Calculations on a (010) film of ScBiS2 (about 7 Å thick ({11-20} on the underlying hexagonal axes)) with PBEsol (remark: doubtful) yield a work function of 4.06 eV.

With PBEsol, we obtain for the (101) surface of tetragonal Mg$_5$Cu$_4$Zn (space group P4/mmm) (9.2 Å film) (remark: doubtful: the differences between the cells may be largely numerical noise or rounding) a work function of 3.89 eV.

With HSE06, we obtain for the (10-10) surface of hexagonal Ta$_2$AgAl$_3$ (space group P6$_3$/mmc) (4.5 Å film) a work function of 4.41 eV.

With MS0, we obtain for the (110) surface of CaScHf2N4 (space group Imma) (11.4 Å film) a work function of 1.81 eV.